According to RPBE//rev-vdW-DF2, CH3NCHC(CH2)O adsorbed on Ni-terminated δ-Ni2Si(100) (axes b < a < c) (remark: the same calculation in rev-vdW-DF2 missed its lab check) has a formation energy (gas-phase reference states: CH4, H2O, NH3, H2) of 5.91 eV.
According to rev-vdW-DF2, an ordered monolayer of the phosphonic acid C8H19O3P (R-PO(OH)2 → RPO3H* + ½ H2, R = octyl) on bare Ru(0001) substrate (3.97 molecules per nm², 1 per cell) (remark: this kind of calculation missed its lab check; such tilts were far too large) has a chain tilt with respect to the substrate normal of 46 degrees.
According to PBE0-D3(BJ)/SMD//B3LYP-D4, silicon–bromine bond cleavage by HF in aqueous media on a halogen-etched silicon surface modeled as a SiH(SiH3)2–Br cluster (3 further explicit waters, etchant at 1 mol/L, direct path with no adduct) (remark: this method missed its lab check; rough, as its top isn't a saddle) has a maximum Gibbs energy rise from the reactants or any minimum to a later transition state at 25 °C of 32.5 kJ/mol and a decadic logarithm of the Eyring–Polanyi rate per bond in s⁻¹ at 25 °C with etchant at 1 mol dm⁻³ of 7.1.
According to RPBE + Boltzmann transport, LaPt intermetallic in Cmcm, #63 (remark: the same calculation in r2SCAN missed its lab check) has an electron-phonon resistivity at 295 K along [100] of 17.7 micro-ohm cm, a b-axis phonon-limited resistivity at 295 K of 23.5 micro-ohm cm, a c-axis phonon-limited resistivity at 295 K of 12.7 micro-ohm cm and a direction-averaged phonon-limited resistivity at 295 K of 16.9 micro-ohm cm.
According to detailed balance with unit sticking on RPBE//rev-vdW-DF2, the MoOF adsorbate on Mo(321) (remark: the same calculation in rev-vdW-DF2 missed its lab check on binding energies) has a log10 of the desorption rate constant in s⁻¹ at 200 °C of -34.7, a log10 of the desorption rate constant in s⁻¹ at 300 °C of -25.4 and a log10 of the desorption rate constant in s⁻¹ at 400 °C of -18.9.
According to LAK on r2SCAN geometries, an O atom (bonded to 4 In at 2.06 to 2.32 Å) in amorphous In-Ga oxide (In:Ga = 3:1) (defect-free, quenched sample 2) (remark: such values missed their lab check; a learned potential made the glass) has a ¹⁷O quadrupole coupling constant (C_Q) of 1.68 MHz.
At the optB88-vdW//r2SCAN+rVV10 level, the reaction [C5H5N]H* + Hf(NMe2)4 → [C5H5N]Hf(NMe2)3* + HNMe2 (Hf(NMe2)4 = tetrakis(dimethylamido)hafnium) at a full inhibitor layer of pyridine (bound by pyridine + H* → C5H6N*; 1.4 per nm²), less one molecule per cell, on amorphous TiO2 with 4.1 OH per nm² (1.46 nm² cell) (remark: not checked against measurements; a product has no bond to the surface, and might desorb; one patch of a glass that a learned potential made) shows a reaction energy before product desorption, relative to the separated reactants of -1.77 eV and a ΔE_rxn (separated reactants → separated products) of -0.74 eV.
According to ωB97M-V/SMD//B3LYP-D4, the second transition state in the aqueous cleavage of the Si-O bond of Si(CH(CH3)2)(OH)2-OSiH3 (a cluster model of a low-k film or a silane's monolayer) by OH⁻ (3 further explicit waters, etchant at 1 mol/L, associative path; at this point: Si-O breaks) has a Si-O WBO (bond to leaving group) of 0.25, an IAO charge on the central Si atom of 1.76 e and an IAO-derived partial atomic charge on the O being displaced of -1.05 e.